First-principles data

| compound | system | method | remark | base-10 logarithm of the desorption rate constant in s⁻¹ at 200 °C | base-10 logarithm of the desorption rate constant in s⁻¹ at 300 °C | base-10 logarithm of the desorption rate constant in s⁻¹ at 400 °C |
|---|---|---|---|---|---|---|
| CuCl on the θ-CuAl2(101) surface terminated by Al and Cu | - | detailed balance with unit sticking on optB88-vdW//rev-vdW-DF2 | the same calculation in rev-vdW-DF2 missed its lab check on binding energies | -20.1 | -13.8 | -9.5 |
| CH3Cl adsorbed on Al-terminated D023-ZrAl3(110) | - | detailed balance with unit sticking on rev-vdW-DF2 | this method missed its lab check on binding energies | 11.0 | 11.5 | 11.8 |
| CH3CHNCH3 adsorbed on Al/Cu-terminated η2-CuAl(001) (axes b < c < a) | - | detailed balance with unit sticking on r2SCAN+rVV10//rev-vdW-DF2 | the same calculation in rev-vdW-DF2 missed its lab check on binding energies | -0.1 | 3.1 | 5.3 |
| Al(EtCp)Cl2 adsorbed on Al-terminated NiAl(100) | - | detailed balance with unit sticking on RPBE//rev-vdW-DF2 | the same calculation in rev-vdW-DF2 missed its lab check on binding energies; an adsorbate's ring lies on the surface, and has nearly left its metal | 1.3 | 4.3 | 6.4 |
| CO on Al/Ru-terminated RuAl(110) | - | detailed balance with unit sticking on r2SCAN+rVV10//rev-vdW-DF2 | the same calculation in rev-vdW-DF2 missed its lab check on binding energies; the slab's lower magnetic state isn't used | -9.4 | -5.1 | -2.1 |
| C6H6 adsorbed on Ir(100) | - | detailed balance with unit sticking on RPBE//rev-vdW-DF2 | the same calculation in rev-vdW-DF2 missed its lab check on binding energies | 2.5 | 5.1 | 6.8 |
| Ni(iPr-amd)2 adsorbed on Al-terminated Ni2Al3(10-11) | iPr-amd: N,N'-diisopropylacetamidinate | detailed balance with unit sticking on optB88-vdW//rev-vdW-DF2 | the same calculation in rev-vdW-DF2 missed its lab check on binding energies; some starts fell apart, so it may be short-lived | -34.5 | -24.5 | -17.6 |
| C6H6/Pt(111) adsorption system | - | detailed balance with unit sticking on optB88-vdW//rev-vdW-DF2 | the same calculation in rev-vdW-DF2 missed its lab check on binding energies | -1.1 | 2.2 | 4.5 |
| Hacac adsorbed on Ni/Si-terminated NiSi(010) (axes b < a < c) | Hacac: acetylacetone (enol) | detailed balance with unit sticking on rev-vdW-DF2 | this method missed its lab check on binding energies | -3.8 | 0.3 | 3.2 |
| CH3F adsorbed on Si/Ti-terminated C54-TiSi2(131) (axes a < b < c) | - | detailed balance with unit sticking on optB88-vdW//rev-vdW-DF2 | the same calculation in rev-vdW-DF2 missed its lab check on binding energies | 6.7 | 8.1 | 9.0 |
| Rh(acac)(CO)2 adsorbed on Rh(100) | acac: acetylacetonate | detailed balance with unit sticking on optB88-vdW//rev-vdW-DF2 | the same calculation in rev-vdW-DF2 missed its lab check on binding energies | -22.8 | -15.3 | -10.1 |